Computed values

A surface Hf atom (bonded to 6 O, and to N of the adsorbate; 0.8 Å below the adsorbate-free surface's top heavy atom) beside intact adsorbed SiMe2(NMe2)2 on bare m-HfO2(-111) surface (adsorption density 0.76 nm⁻²) was studied in HSE06 ΔSCF on r2SCAN+rVV10 geometries (remark: its lab check passed, but had no case like this; its calibration, in a metal, may not carry over; at best metastable, as a reacted form is lower; less sure for a transition metal in a compound), where its Hf 4f7/2 binding energy (referenced to the vacuum level of the adsorbate-free surface, calibrated to one measured line) equals 21.43 eV.